First-principles data

Crystal & Symmetry & Theory & Energy of the lowest-lying other structure found minus that of the crystal (machine-learning interatomic potential at its own optimised geometries) [meV/atom] \\
\hline
Li3UF6 & P4/nmm & the learned potential PET-OMATPES & 38 \\